Calculated properties

## tetragonal AlLi2Ca3 (No. 123)
PET-MAD-S 1.6 (machine-learned potential) results
C44: 21.34 GPa
ν_H: 0.221
aggregate compressional wave velocity V_P: 5.317 km/s
v_t (polycrystal): 3.184 km/s
Θ_D (elastic): 339.3 K

## cubic Zn2AgZr (No. 225)
LDA results
C44: 81.73 GPa
ν_H: 0.332
aggregate compressional wave velocity V_P: 4.892 km/s
v_t (polycrystal): 2.453 km/s
Θ_D (elastic): 328.9 K

## tetragonal TaNaK2O8 (No. 121)
PBEsol results
C44: -3.74 GPa

## rhombohedral Zn3HgCd3Se7 (No. 160)
PBEsol results
C44: 16.38 GPa
ν_H: 0.347
aggregate compressional wave velocity V_P: 3.690 km/s
v_t (polycrystal): 1.784 km/s
Θ_D (elastic): 202.3 K

## tetragonal InTi2ZrC (No. 123)
PET-OMat-S (machine-learned potential) results
C44: 62.30 GPa
ν_H: 0.254
aggregate compressional wave velocity V_P: 6.226 km/s
v_t (polycrystal): 3.577 km/s
Θ_D (elastic): 463.3 K

## rhombohedral Pd3Sr2Ge (No. 166)
SevenNet-l3i5 (machine-learned potential) results
C44: 14.29 GPa
ν_H: 0.369
aggregate compressional wave velocity V_P: 3.777 km/s
v_t (polycrystal): 1.718 km/s
Θ_D (elastic): 209.4 K

## SrAlSnH (P3m1)
PET-OMat-S+D3(BJ) (machine-learned potential) results
C44: 35.50 GPa
ν_H: 0.201
aggregate compressional wave velocity V_P: 4.404 km/s
v_t (polycrystal): 2.693 km/s
Θ_D (elastic): 318.1 K

## trigonal Al2GaPSb2 (No. 156)
PET-OMAD-S (machine-learned potential) results
C44: 26.13 GPa
ν_H: 0.280
H_V (empirical estimate): 4.491 GPa
aggregate compressional wave velocity V_P: 4.772 km/s
v_t (polycrystal): 2.636 km/s
Θ_D (elastic): 296.2 K

## rhombohedral Zn3Cd3MgSe7 (No. 160)
PET-OMat-S (machine-learned potential) results
C44: 16.56 GPa
ν_H: 0.323
aggregate compressional wave velocity V_P: 3.856 km/s
v_t (polycrystal): 1.970 km/s
Θ_D (elastic): 219.8 K

## tetragonal Sr2SeH2 (No. 139)
PET-MAD-S 1.6+D3(BJ) (machine-learned potential) results
C44: 20.15 GPa
ν_H: 0.239
aggregate compressional wave velocity V_P: 4.293 km/s
v_t (polycrystal): 2.515 km/s
Θ_D (elastic): 306.7 K

## cubic AuSrBaAs (No. 216)
r²SCAN results
C44: 17.28 GPa
ν_H: 0.268
aggregate compressional wave velocity V_P: 3.261 km/s
v_t (polycrystal): 1.838 km/s
Θ_D (elastic): 196.4 K

## hexagonal ordered ScTe0.5Se0.5 (No. 194)
PET-OMat-S (machine-learned potential) results
C44: 58.14 GPa
ν_H: 0.266
aggregate compressional wave velocity V_P: 4.785 km/s
v_t (polycrystal): 2.703 km/s
Θ_D (elastic): 315.8 K